Calculated properties

Q: What does GGA-PBEsol give for rhombohedral Mg₆ZnO₇ (magnesium zinc oxide) in R-3m, #166 (ε_[11-20] = +2%, uniaxial)?
A: The hole mass (harmonic mean over directions) is 1.636 m_e, the energy relative to the unstrained cell is 3.217 meV/atom and the uniaxial stress, positive in tension is 5.380 GPa.

Task: estimate the PBEsol0 result for hexagonal LiNa₂CuSe₂ (lithium sodium copper selenide) in P-6m2, #187 ((0001) plane strained biaxially by +1%).
Answer: theoretical band gap 2.14 eV

Task: estimate the r²SCAN result for rhombohedral Ag₅CoF₈ (silver cobalt fluoride) in R-3m, #166.
Answer: largest spin moment on one atom 3.010 μB

Q: What does r²SCAN give for monoclinic CN₂NbTa₂ in Pm, #6 (ε_[010] = +1.5%, uniaxial)?
A: The volume is 11.8 Å³/atom.